[PET-OMat-S+D3(BJ) (machine-learned potential)] alpha-Bi2Te3, -3.6% strain along the [1-100] axis, no transverse cell relaxation: lowest optical phonon frequency at Γ (imaginary shown as negative) = 37.65 1/cm
[r²SCAN] SrCuF4 (I4/mcm, no. 140): lowest optical phonon frequency at Γ (imaginary shown as negative) = 75.73 1/cm
[PET-OMAD-S (machine-learned potential)] Sc2GaN3 (C2/m, no. 12): lowest optical phonon frequency at Γ (imaginary shown as negative) = 93.40 1/cm
[HSE] ordered CdSiP0.5Sb0.5As (C2, no. 5), +1% uniaxial deformation along [010]: lowest optical phonon frequency at Γ (imaginary shown as negative) = 51.46 1/cm